Simulation summary

With PET-OMAD-S (machine-learned potential), we obtain for a neutral Hf vacancy (site 1 of 3) in Hf3Ti2Se9Te (P3m1) (45-atom cell, from the pure elements) (remark: doubtful: it includes the strain energy of another functional's geometry) a formation enthalpy of 6.9 eV. With DFT-PBEsol, we obtain for the (11-20) surface plane of Cd$_{3}$STe$_{2}$ (P3m1, No. 156) (8.9-Å-thick slab) a valence band maximum below the vacuum level of 5.5 eV. Calculations on sulfur-site arsenic (site 1 of 3) in a sheet of Hf$_{2}$Pt$_{2}$S$_{3}$Se$_{5}$ (1/9 substitution) with DFT-HSE06 yield a valence band maximum below the vacuum level of 6.1 eV. Calculations on N2SSeTeY4 (Cm, No. 8) with DFT (LDA) (remark: doubtful: it includes the strain energy of another functional's geometry) yield a mixing energy relative to Y$_{4}$N$_{2}$STe$_{2}$ and Y$_{4}$N$_{2}$SSe$_{2}$ in the C2/m structure of 6.308 meV/atom. Calculations on the (001) surface plane of Ta$_{6}$W$_{5}$Ru (Immm, No. 71) (6.8-Å-thick slab) with DFT-r2SCAN yield a work function φ of 4.9 eV. With DFT-r2SCAN, we obtain for VWRh$_{4}$ (P2/m, No. 10) an average DOS within approximately ±0.4 eV of the Fermi level of 0.876 states/eV per atom and a mixing energy relative to WRh$_{2}$ and VRh$_{2}$ in the I4/mmm structure of 0.211 meV/atom. Calculations on the (110) surface plane of RuRhAlSi (F-43m, No. 216) (6.2-Å-thick slab) with vdW-DF3-opt1 yield an average DOS within approximately ±0.2 eV of the Fermi level of 0.548 states/eV per atom. Calculations on aluminum-site tin (site 1 of 2) in InAl$_{2}$BP$_{4}$ (R3m, No. 160) (1/8 substitution) with OFR2 yield an energy of substitution of 2.0 eV. Calculations on the (110) surface plane of CaYAuSn (F-43m, No. 216) (7.8-Å-thick slab) with optB88-vdW yield a work function φ of 3.7 eV. With PET-OMat-S (machine-learned potential), we obtain for ScMn$_{2}$Al$_{5}$ (I4/mmm, No. 139) a B$_{0}$ of 103 GPa. Calculations on the (110) surface plane of Ni$_{7}$Zn$_{3}$ (C2/m, No. 12) (10.3-Å-thick slab) with DFT-PBEsol yield an average DOS within approximately ±0.2 eV of the Fermi level of 1.089 states/eV per atom, a degree of spin polarisation around E$_{F}$ of -48.23 % and a max. atomic spin moment m$_{s}$ of 0.531 μ_B. With BEEF-vdW, we obtain for a neutral antimony-on-tin antisite defect (next to 11 Ag and 1 Cu) in Ag$_{11}$CuSn$_{3}$Sb (Pmm2, No. 25) (32-atom cell, chemical potentials of the pure elements) (remark: doubtful: it includes the strain energy of another functional's geometry) a formation enthalpy of 0.2 eV. With DFT (LDA), we obtain for a sheet of MnSnSe4 (C2/m) (1 layer) an E$_{form}$ of -0.3 eV per atom. With TM, we obtain for the (100) surface plane of BaHgAsF (P4/nmm, No. 129) (6.7-Å-thick slab) an electron affinity χ of 3.3 eV. Calculations on a neutral Ag-on-Ta antisite in Ta2AgAl3 (P63/mmc) (36-atom cell) with DFT (LDA) yield an average DOS within approximately ±0.4 eV of the Fermi level of 0.354 states/eV per atom. With N12, we obtain for Hf$_{2}$Cu$_{3}$Ga (Fmmm, No. 69) an average DOS within approximately ±0.4 eV of the Fermi level of 0.709 states/eV per atom.